DFT results

formula; space group; functional; formation energy [eV/atom]
orthorhombic Be4CdSSe4; Imm2; vdW-DF2; -0.8